Calculated properties

formula, symmetry, method, heat of formation [eV/atom]
BiSnTe, P-3m1, r²SCAN+rVV10, -0.15
BaGaH5, Pmn21, r2SCAN, -0.34
LiLuPd2, I4/mmm, r2SCAN, -0.72
NdZnPO, R-3m, r2SCAN, -2.04
α-BaZn2As2, Pnma, HSE06, -0.81
Li4TcRhSi2, R3m, r2SCAN, -0.45
Ba2Ca2Bi2O, I4/mmm, r²SCAN+rVV10, -1.81
K2AcClF4, P4/mmm, r²SCAN+rVV10, -3.61